DFT results

PBE run on Au2ZnSiO4 (P-3m1), neutral Zn vacancy, 32-atom cell finished: average outward movement of the atoms coordinating the defect site = -0.006 angstrom, displacement d_max of the most displaced host atom = 0.114 angstrom
PBE run on Co5 Fe6 Ni1 (Pmmm, No. 47), neutral Co vacancy (V_Co) (site 3 of 3), 24-atom cell finished: average outward movement of the atoms coordinating the defect site = -0.092 angstrom, displacement d_max of the most displaced host atom = 0.097 angstrom
r²SCAN run on SnGe5 (P3m1), neutral Sn-on-Ge antisite (site 2 of 5), 24-atom cell finished: average outward movement of the atoms coordinating the defect site = 0.112 angstrom, displacement d_max of the most displaced host atom = 0.133 angstrom
rev-vdW-DF2 run on S3 Ta1 Te1 W1 (P3m1, No. 156), neutral W vacancy (V_W), 24-atom cell finished: average outward movement of the atoms coordinating the defect site = -0.101 angstrom, displacement d_max of the most displaced host atom = 0.288 angstrom
PBE+D3(BJ) run on ordered ZrS1.5Se0.5 (P3m1, No. 156), neutral Se-on-S antisite (Se_S) (site 3 of 3), 54-atom cell finished: average outward movement of the atoms coordinating the defect site = 0.032 angstrom, displacement d_max of the most displaced host atom = 0.034 angstrom
PBE run on rutile MnF2 (P42/mnm, No. 136), neutral F vacancy (V_F), 24-atom cell finished: average outward movement of the atoms coordinating the defect site = -0.103 angstrom, displacement d_max of the most displaced host atom = 0.122 angstrom
PBEsol run on As1 Ga6 P2 Sb3 (Pm, No. 6), neutral As-on-P antisite (As_P) (site 1 of 2), 24-atom cell finished: average outward movement of the atoms coordinating the defect site = 0.062 angstrom, displacement d_max of the most displaced host atom = 0.083 angstrom
PBEsol run on CeAl2 (Fd-3m), neutral Al-on-Ce antisite, 24-atom cell finished: average outward movement of the atoms coordinating the defect site = -0.014 angstrom, displacement d_max of the most displaced host atom = 0.114 angstrom
PBEsol run on S8 Sn3 Ti1 (R-3m, No. 166), neutral Sn vacancy (V_Sn), 24-atom cell finished: average outward movement of the atoms coordinating the defect site = -0.169 angstrom, displacement d_max of the most displaced host atom = 0.875 angstrom
PBEsol run on InGa3O6 (R3), neutral In-on-Ga antisite (site 2 of 3), 40-atom cell finished: average outward movement of the atoms coordinating the defect site = 0.113 angstrom, displacement d_max of the most displaced host atom = 0.155 angstrom
PBE run on Ga5AlAs6 (R3), neutral As-on-Ga antisite (site 3 of 3), 48-atom cell finished: average outward movement of the atoms coordinating the defect site = 0.124 angstrom, displacement d_max of the most displaced host atom = 0.129 angstrom
r²SCAN run on C5 Ge1 Si6 (Pmm2, No. 25), neutral Ge-on-C antisite (Ge_C) (site 1 of 3), 48-atom cell finished: average outward movement of the atoms coordinating the defect site = 0.296 angstrom, displacement d_max of the most displaced host atom = 0.407 angstrom
r²SCAN run on Y3AlN4 (P-43m), neutral Al vacancy, 32-atom cell finished: average outward movement of the atoms coordinating the defect site = 1.155 angstrom, displacement d_max of the most displaced host atom = 1.155 angstrom
LDA run on Ni1 Zr2 (I4/mcm, No. 140), neutral Zr-on-Ni antisite (Zr_Ni), 24-atom cell finished: average outward movement of the atoms coordinating the defect site = 0.116 angstrom, displacement d_max of the most displaced host atom = 0.125 angstrom
PBE run on CdNiO2 (R-3m), neutral O vacancy, 32-atom cell finished: average outward movement of the atoms coordinating the defect site = -0.061 angstrom, displacement d_max of the most displaced host atom = 0.115 angstrom
PBEsol run on ordered Ta0.5Nb0.5Al3 (C2/m, No. 12), neutral Nb-on-Al antisite (Nb_Al) (next to 8 Al, 3 Nb and 1 Ta), 24-atom cell finished: average outward movement of the atoms coordinating the defect site = -0.004 angstrom, displacement d_max of the most displaced host atom = 0.052 angstrom
PBEsol run on Al1 Ga2 N4 Sc1 (P-42m, No. 111), neutral Al-on-Sc antisite (Al_Sc), 32-atom cell finished: average outward movement of the atoms coordinating the defect site = -0.142 angstrom, displacement d_max of the most displaced host atom = 0.142 angstrom
LDA run on rock-salt LaSe (Fm-3m), neutral Se vacancy, 32-atom cell finished: average outward movement of the atoms coordinating the defect site = 0.026 angstrom, displacement d_max of the most displaced host atom = 0.026 angstrom
PBE run on O6 Sr2 Ti1 Zr1 (I4/m, No. 87), neutral O vacancy (V_O) (6-fold site), 30-atom cell finished: average outward movement of the atoms coordinating the defect site = 0.087 angstrom, displacement d_max of the most displaced host atom = 0.093 angstrom
PBEsol run on NiAs-type SnCu, neutral Sn-on-Cu antisite (Sn_Cu), 32-atom cell finished: average outward movement of the atoms coordinating the defect site = 0.176 angstrom, displacement d_max of the most displaced host atom = 0.218 angstrom
PBE run on ordered Ge0.2Si0.8C (R3m, No. 160), neutral Si vacancy (V_Si) (site 3 of 4), 40-atom cell finished: average outward movement of the atoms coordinating the defect site = 0.255 angstrom, displacement d_max of the most displaced host atom = 0.323 angstrom
PBEsol run on Ca1 O3 Sn1 (R-3, No. 148), neutral Ca vacancy (V_Ca), 30-atom cell finished: average outward movement of the atoms coordinating the defect site = 0.178 angstrom, displacement d_max of the most displaced host atom = 0.231 angstrom
r²SCAN run on Al1 Ba1 Ge1 (P-6m2, No. 187), neutral Ge vacancy (V_Ge), 24-atom cell finished: average outward movement of the atoms coordinating the defect site = -0.076 angstrom, displacement d_max of the most displaced host atom = 0.076 angstrom
PBE run on ordered Mg0.5Hg0.5F2 (Cmmm, No. 65), neutral F vacancy (V_F) (2-fold site), under -0.8% of biaxial strain in the (100) plane ({110} on the underlying tetragonal axes), 24-atom cell finished: average outward movement of the atoms coordinating the defect site = 0.200 angstrom, displacement d_max of the most displaced host atom = 0.866 angstrom
PBE run on Al3 Ga2 N6 Sc1 (C2/m, No. 12), neutral Sc-on-Ga antisite (Sc_Ga), 36-atom cell finished: average outward movement of the atoms coordinating the defect site = 0.043 angstrom, displacement d_max of the most displaced host atom = 0.054 angstrom
rev-vdW-DF2 run on Mo1 Se1 Te1 (P63mc, No. 186), neutral Mo vacancy (V_Mo), 24-atom cell finished: average outward movement of the atoms coordinating the defect site = -0.068 angstrom, displacement d_max of the most displaced host atom = 0.133 angstrom
PBEsol run on Co3 Ni1 Si8 (Cmmm, No. 65), neutral Co vacancy (V_Co) (site 1 of 2), 24-atom cell finished: average outward movement of the atoms coordinating the defect site = -0.032 angstrom, displacement d_max of the most displaced host atom = 0.051 angstrom
PBE run on MgO (I4/mmm), neutral O vacancy, under -1.2% of biaxial strain in the (001) plane, 32-atom cell finished: average outward movement of the atoms coordinating the defect site = 0.009 angstrom, displacement d_max of the most displaced host atom = 0.021 angstrom
PBE run on GaAlAsSb (R3m), neutral Ga vacancy, 28-atom cell finished: average outward movement of the atoms coordinating the defect site = -0.350 angstrom, displacement d_max of the most displaced host atom = 0.421 angstrom
LDA run on Au2 Ba1 O4 (I41/a, No. 88), neutral Au vacancy (V_Au), 28-atom cell finished: average outward movement of the atoms coordinating the defect site = 0.165 angstrom, displacement d_max of the most displaced host atom = 0.252 angstrom
r²SCAN run on C1 Ge3 Si4 (R3m, No. 160), neutral Ge vacancy (V_Ge) (site 2 of 3), 32-atom cell finished: average outward movement of the atoms coordinating the defect site = -0.130 angstrom, displacement d_max of the most displaced host atom = 0.322 angstrom
LDA run on O3 Pb1 Ti1 (P4mm, No. 99), neutral Ti vacancy (V_Ti), 30-atom cell finished: average outward movement of the atoms coordinating the defect site = 0.250 angstrom, displacement d_max of the most displaced host atom = 1.196 angstrom